Calculated properties

Within r2SCAN-D4/SMD//B3LYP-D4 with no outer waters, the aqueous half-reaction [VOF(OH)(H2O)3] + H⁺ + e⁻ ⇌ [VF(OH)2(H2O)3] (remark: the same calculation in ωB97M-V/SMD missed its lab check; the method's mean absolute error on like measurements is 0.26 V) is found to have a standard redox potential (vs. SHE) of 0.01 V.
N on O's site in monoclinic ZrO2 (space group P21/c) (on the O site with 3 Zr neighbours at a mean 2.09 Å, net spin 0 μB at charge +1 and 1 μB at charge 0) was studied in HSE (remark: one charge is never the lowest (negative U); a lower electronic state was found; one vibration describes it poorly; from an extrapolated curve; such values missed their lab check), where its S_HR in charge state 0, from the geometry of charge state +1 equals 92.
The band of the O-H stretch of hydrogen-bonded OH bonded to three Al (the lower in wavenumber of 2 such; one mode per cell) at the reacting site after the step O-H* + HfCl4 → O-HfCl3* + HCl on (1-102)-oriented α-Al2O3 with a hydroxylated surface (4.1 terminal and 4.1 bridging OH sites/nm²) (cell area 1.2 nm²) was studied in rev-vdW-DF2 (remark: not checked against measurements; the product may have lower forms), where its per-cell infrared absorption intensity for light polarized normal to the surface equals 120 km/mol.
Within GGA-PBEsol, the band of the antisymmetric C-H stretch of CH3 bonded to C (12 modes per cell) at the reacting site after the step Si-H* + Mo(NtBu)2(NMe2)2 → Si-Mo(NtBu)2(NMe2)* + HNMe2 on Si(100)-(2×1), with one H on each dimer atom (1.2 nm² cell) (remark: the product may have lower forms) is found to have an average bond length for the stretching mode of 1.103 Å.
the aqueous reaction C2H12O4Si4 (SMILES C[Si]1(C)O[SiH2]O[SiH2]O[SiH2]O1) + H2O → Si(OH)(CH3)2(OSiH2OSiH2OSiH2OH) (undissociated solutes at 1 mol L⁻¹ in pure water, no explicit solvent molecules) was studied in LC-ωPBE-D3(BJ)/SMD//B3LYP-D4 (remark: checked against only a few measurements), where its change in Gibbs energy on reaction at 25 °C equals 30.0 kJ/mol.
One impact of a neutral 50 eV Ar atom on clean (110) surface of tungsten (θ_i = 75° from the normal, impact parameters b_1 = 1.83 Å and b_2 = 1.43 Å (both top-layer W), T_s = 0 K, at F_max on the projectile) was studied in r²SCAN (remark: not checked against measurements; one trajectory, not a mean), where its potential energy relative to the slab at rest and the projectile at infinity equals 3.70 eV.
Within harmonic transition-state theory on r2SCAN+rVV10//rev-vdW-DF2, transfer of a N(CH3)2 ligand from adsorbed Al(N(CH3)2)2(EtCp) to the Al-terminated NiAl(100) surface, leaving Al(N(CH3)2)(EtCp)* (remark: the same calculation in rev-vdW-DF2 missed its lab check on barriers; an adsorbate's ring lies on the surface, and has nearly left its metal) is found to have a log10 k_fwd (s⁻¹) at 200 °C of 4.4, a log10 k_fwd (s⁻¹) at 300 °C of 6.0, a log10 k_fwd (s⁻¹) at 400 °C of 7.1 and a log10 k_b (s⁻¹ per site, unit coverages) at 300 °C of 3.2.
Within B2GP-PLYP-D3(BJ)//ωB97X-D3(BJ), gaseous YCl3(PMe3) (name: trichloro(trimethylphosphine)yttrium) (remark: not checked against measurements) is found to have a vertical ionization energy of 10.07 eV, a first adiabatic ionization energy of 8.68 eV, an EA_adiab of 0.57 eV and a vertical electron detachment energy of the anion of 1.13 eV.
Within r²SCAN, an In atom (bonded to 6 O; 3.69 Å from the defect) at interstitial H (charge +1; as a hydroxyl; nearest metals In at 2.6 Å, Ga at 2.6 Å, In at 2.7 Å, In at 3.1 Å and In at 3.2 Å) in non-crystalline In–Ga–Zn oxide with [In]:[Ga]:[Zn] = 2:1:3 (remark: such values missed their lab check, which had only other elements; a learned potential made the glass; includes a lasting rearrangement of the glass) is found to have a QCC C_Q for In-115 of 132 MHz and an EFG asymmetry parameter η of 0.19.
A C atom (in C2H5; bonded to 3 H and C) of the adsorbed product of the step ZnEt2 → ZnEt* + Et* on bare rutile TiO2(110) (coverage 0.87 per nm²) was studied in r2SCAN+rVV10 (remark: the product may have lower forms), where its shortest C-H bond distance equals 1.09 Å, its distance from C to its farthest bonded H neighbor equals 1.10 Å, its interatomic distance between bonded C atoms equals 1.52 Å and its vertical offset Δz from the highest non-H atom of the pre-adsorption surface equals 1.7 Å.
water attack on the SiN_x model cluster Si(NH2)3-NH2 in the aqueous phase with rupture of the Si–N bond (A-type (associative) path, +1 explicit H2O, neat water) was studied in r2SCAN-D4/SMD//B3LYP-D4 (remark: this method missed its lab check; in ωB97M-V/SMD it lies below a neighboring minimum, so is no barrier from that side), where its relative free energy of TS2 at 25 °C (Si-N cleavage, separated reactants taken as zero) equals -4.7 kJ/mol.
layered hexagonal (held flat) ZnO with Li on 8.33% of the cation sites and Al on 8.33% of the cation sites (stress-free, one quasi-random Zn40Li4Al4O48 cell) was studied in GGA-PBEsol (remark: not checked against measurements), where its a-axis lattice parameter equals 3.391 Å and its cell parameter c equals 4.420 Å.
Within optB88-vdW//rev-vdW-DF2, Ru(acac)2(CO)2 adsorbed on Al-terminated RuAl(100) precovered with 1.9 CH3CH(CH2)CH3 per nm² (1.61 nm² cell, acac: acetylacetonate) (remark: the same calculation in rev-vdW-DF2 missed its lab check on clean surfaces) is found to have a chemisorption or physisorption energy (negative if bound) of -4.90 eV and an adsorption energy difference from the bare surface (positive if weaker) of -0.04 eV.
the gas-phase reaction Mo(CO)5(CNMe) → Mo(CO)5 + CNMe (CNMe: methyl isocyanide) was studied in a collision-limit estimate on ωB97M(2)//PBE0-D3(BJ) (remark: not checked against measurements), where its log10 of an upper bound on the high-pressure rate constant in s⁻¹ at 200 °C equals -2.9, its log10 of an upper bound on the high-pressure rate constant in s⁻¹ at 300 °C equals 0.7 and its log10 of an upper bound on the high-pressure rate constant in s⁻¹ at 400 °C equals 3.3.
an adsorbed cobalt cluster of 4 atoms on clean monoclinic WO3(001) (most stable configuration found, no reaction with the surface) was studied in rev-vdW-DF2 (remark: the same calculation in r2SCAN+rVV10 missed its lab check), where its formation energy per atom relative to the bulk metal equals 1.39 eV, its E_b/n relative to isolated gas-phase atoms (positive = bound) equals 3.78 eV and its E_2 + E_2 − E_N (adsorbed clusters, N the total number of atoms) equals 0.32 eV.
Within r²SCAN, an In atom (with a share of the trapped electrons; neighbours O at 2.15, 2.16, 2.19, 2.39 and 2.43 Å; nearest metal In at 2.84 Å; 3.07 Å from the defect) at interstitial H (charge -1; as a hydroxyl; nearest metals Zn at 2.7 Å, In at 2.7 Å, In at 3.1 Å, Zn at 3.2 Å and Ga at 3.3 Å) in non-crystalline In–Ga–Zn oxide with [In]:[Ga]:[Zn] = 1:4:1 (remark: such values missed their lab check, which had only other elements; a learned potential made the glass; metals trap two of the electrons, and in HSE06 such forms are almost never as stable as charge +1) is found to have a QCC C_Q for In-115 of 202 MHz and an EFG asymmetry parameter η of 0.80.
Within r2SCAN+rVV10, the band of the antisymmetric In-O stretch of OH bonded to In (one mode per cell) at the reacting site before the step In-O-H* + HfCl4 → In-O-HfCl3* + HCl (earlier: InMe3 binds at O-H and loses Me as CH4, then H2O replaces the grafted group's Me with OH, releasing CH4 (twice)) on α-cristobalite SiO2(101) with 4.9 single silanols per nm² (1.6 nm² cell) (remark: such values missed their lab check in r2SCAN+rVV10) is found to have a harm. freq. of 578 cm-1.
An O atom (bonded to 2 Ga; 2.53 Å from the defect) at an O vacancy (charge 0; the missing O was bonded to 2 Ga and 1 Zn; nearest metals Ga at 1.2 Å, Ga at 1.5 Å, Zn at 2.7 Å, Ga at 3.5 Å and Zn at 3.6 Å) in a-GaZnO (Ga:Zn = 2:1) was studied in r²SCAN (remark: such values missed their lab check; a learned potential made the glass; includes a lasting rearrangement of the glass; the sign means little, as η is near 1), where its nuclear quadrupole coupling constant C_Q of ¹⁷O equals -4.91 MHz and its EFG asymmetry parameter η equals 0.95.
Within PBEsol on r2SCAN geometries, P on Pt's site at the coherent twin boundary on (111) in cubic platinum (Pt) (space group Fm-3m, #225) (remark: not checked against measurements; a lower structure may be missing) is found to have a segregation energy at the site closest to the fault plane (negative = bound) of -0.115 eV.
Within r²SCAN, a Ga atom (bonded to 4 O; 2.97 Å from the defect) at an O vacancy holding one H (charge +1; as H on metal; the missing O was bonded to 4 Ga; nearest metals Ga at 1.9 Å, Ga at 2.2 Å, Ga at 2.3 Å, Ga at 2.5 Å and Ga at 3.3 Å) in a-InGaO (In:Ga = 1:5) (remark: such values missed their lab check; a learned potential made the glass) is found to have a ⁷¹Ga quadrupole coupling C_Q (eQV_zz/h) of 28.2 MHz and an EFG asymmetry parameter η of 0.36.
the aqueous cleavage of the Si-Br bond of Si(SiH3)3-Br (a cluster model of silicon after a halogen's etch) by acid hydrolysis with H3O⁺ (3 further explicit waters, etchant at 1 mol/L, associative path) was studied in ωB97M-V/SMD//B3LYP-D4 (remark: this method missed its lab check; rough, as its top isn't a saddle; probably too high, as the hydronium must stay beside the bond), where its base-10 logarithm of the per-bond Eyring rate in s⁻¹ at 25 °C and an etchant concentration of 1 mol L⁻¹ equals -1.8 and its log_10 of the second-order transition-state theory rate constant per bond in M⁻¹ s⁻¹ (25 °C, dilute limit) equals -1.8.
Within r²SCAN, a Ga atom (bonded to 4 O; 3.29 Å from the defect) at an O vacancy holding one H (charge -1; as H on metal; the missing O was bonded to 3 In and 1 Ga; nearest metals In at 1.9 Å, In at 2.0 Å, Ga at 2.1 Å, In at 2.7 Å and Ga at 3.7 Å) in a-InGaO (In:Ga = 3:1) (remark: not checked against measurements; a learned potential made the glass; it may ionize in a larger cell; metals trap two of the electrons, and in HSE06 such forms are almost never as stable as charge +1; without the cell's charged background, about 0.2 eV higher per unit of positive charge; with the core hole its sign may differ) is found to have an initial-state Ga 1s binding energy relative to the average for gallium in the defect-free film of 0.32 eV and an initial-state Ga 1s core-level shift (CLS) from the same atom's binding energy in the pristine structure of 0.19 eV.
A surface Ti atom (bonded to 5 N, and to Si of the adsorbate; level with the adsorbate-free surface's top heavy atom) beside the adsorbed product of the step Si2H6 → SiH3* + SiH3* on bare, unpassivated (100) TiN (surface coverage 0.86 nm⁻²) was studied in r2SCAN on r2SCAN+rVV10 geometries (remark: the product may have lower forms), where its initial-state Bader charge of Ti (no core hole) equals 1.76 e and its Bader charge on Ti in the core-hole state, including the charge of the hole equals 1.37 e.
Within r2SCAN-D4/SMD//B3LYP-D4, the cleavage of the Ge–Si bond by aqueous OH⁻ in the Ge(SiH3)(OH)2-SiH3 cluster model of SiGe (associative pathway, 6 additional explicit waters, etchant concentration 1 mol/L) (remark: this method missed its lab check; the change with temperature is unreliable; ωB97M-V's barriers for Ge and SiGe are far above those from measured etch rates) is found to have a base-10 logarithm of the per-bond Eyring rate in s⁻¹ at 80 °C and an etchant concentration of 1 mol L⁻¹ of 0.7.